{"formula": "Mg2Cd2I5Cl3", "case": "2D form", "xc": "PBE", "electron affinity χ [eV]": 3.9}